Computed values

Task: estimate the r2SCAN result for a neutral N vacancy (site 5 of 5) in Al3B2N5 (R3m) (40-atom cell).
Answer: mean radial displacement of the defect's first coordination shell (positive outward) -0.022 angstrom and maximum change in position of a host atom 0.069 angstrom

Task: estimate the PBEsol result for the Vac_Si^0 defect in MgRh2Si (Cmcm) (24-atom cell).
Answer: average DOS within approximately ±0.4 eV of the Fermi level 0.605 states/eV per atom

Q: What does PET-MAD-S 1.6 (machine-learned potential) give for a (100)-oriented surface of InMg2NaSe4 (I-42m) (12.5 Å film)?
A: The surface energy σ is 0.65 J/m2.

Task: estimate the r2SCAN result for the Zr_Y defect in Ir2Mg3Y3Zn (P31m) (1 in 9).
Answer: lattice parameter along the a axis 7.358 angstrom, c 3.988 angstrom, mean distance between the dopant and its 11 nearest neighbours 3.082 angstrom and per-atom volume change ΔV/V0 -1.262 %

Task: estimate the DD-r2SCANH result for the Bi_Te defect in InNaSeTe (Cc) (1 in 8).
Answer: calculated HOMO-LUMO gap 1.742 eV, net spin magnetic moment per cell 1 Bohr magnetons and maximum local spin moment 0.363 Bohr magnetons

Task: estimate the r2SCAN result for Ge5Te6 (C2/m).
Answer: average DOS within approximately ±0.4 eV of the Fermi level 0.487 states/eV per atom

Q: What does r2SCAN+D3(BJ) give for a sheet of niobium ditelluride (NbTe2) (P63/mmc) (2 layers)?
A: The cleavage energy is 0.51 J/m2.

Task: estimate the r2SCAN result for GaInMg6Zn (P-62c).
Answer: average DOS within approximately ±0.4 eV of the Fermi level 0.360 states/eV per atom and energy of mixing ΔE_mix (reference states: Mg6ZnGa2 and Mg6ZnIn2, both in space group P-62m) 5.233 meV per atom

Q: What does TM give for ordered RbAu3Sn0.5Si0.5 (R3m)?
A: The average DOS within approximately ±0.4 eV of the Fermi level is 0.227 states/eV per atom.

Q: What does LDA give for the Pb_In defect (site 3 of 3) in Au2In3Sb (P-4m2) (8.33% Pb)?
A: The average DOS within approximately ±0.4 eV of the Fermi level is 0.381 states/eV per atom.

Task: estimate the PBEsol result for Ca2P3Pd2Pt2 (I-4m2) (remark: doubtful: it relaxed to a cell whose proportions differ from the given one's by over 8%).
Answer: average DOS within approximately ±0.4 eV of the Fermi level 0.381 states/eV per atom

Task: estimate the SevenNet-0 (machine-learned potential) result for Ca3Cu2O5 (Immm).
Answer: volume 12.5 Å³/atom

Task: estimate the TASK result for the (11-20) surface of ZrNiGe (P63mc) (4.1 Å film).
Answer: average DOS within approximately ±0.2 eV of the Fermi level 0.348 states/eV per atom

Q: What does HSE06 give for a (010)-oriented surface of BiGa2In6 (C2/m) (9.4 Å film) (remark: doubtful)?
A: The average DOS within approximately ±0.2 eV of the Fermi level is 0.388 states/eV per atom.

Task: estimate the HSE06 result for a (100)-oriented surface of ordered Mg0.4Cd0.6S0.2Te0.8 (Imm2) (6.7 Å film).
Answer: calculated direct band gap 2.760 eV

Task: estimate the PBEsol result for Br substituting for Te in AgInSeTe (R3m) (1 in 7).
Answer: lattice parameter along the a axis 4.442 angstrom, c 21.46 angstrom, mean distance between the dopant and its 4 nearest neighbours 2.752 angstrom and per-atom volume change ΔV/V0 0.409 %